Calculated properties

[r2SCAN] AlCuNi₂ in P4/mmm, (100) surface, top layer NiAl, then NiCu and, on the other side, top layer NiCu, then NiAl: surface energy averaged over both terminations = 2.32 J/m2, azimuthally averaged mean surface stress (tensile > 0) = 1.6 N/m